## fluorinated monoclinic HfO2(-111), with 18.3 F per nm², S atom (bonded to H and C, and to Hf of the surface) of intact adsorbed MeSH, coverage 0.76 per nm²
r2SCAN on r2SCAN+rVV10 geometries results
remark: the surface is metastable, as it has a lower form; a bond of the surface opens
ground-state partial charge on S from Bader analysis: -0.02 e
final-state partial charge on S from Bader analysis, including the charge of the core hole: -0.03 e
Bader electrons gained by the adsorbate upon core-hole creation (overestimates the charge transfer): 0.17

## bare Cu(111), S atom (bonded to 2 C, and to 2 Cu of the surface) of intact adsorbed Et2S, coverage 1.14 per nm²
r2SCAN on r2SCAN+rVV10 geometries results
ground-state partial charge on S from Bader analysis: -0.11 e
final-state partial charge on S from Bader analysis, including the charge of the core hole: -0.15 e
Bader electrons gained by the adsorbate upon core-hole creation (overestimates the charge transfer): 0.67

## β-Ga$_{2}$O$_{3}$ (space group C2/m), Li$_\text{Ga}$–S$_\text{O}$, charge 0, on the Ga site with 4 O at 1.84 to 1.87 Å and the O site with 3 Ga at 1.84 to 1.94 Å, atom: S with 1 O at 1.73 Å, 2 Ga at 2.29 to 2.52 Å and 1 Li at 2.52 Å, part of the defect
DFT (r2SCAN) results
ground-state q$_{Bader}$(S): -0.06 e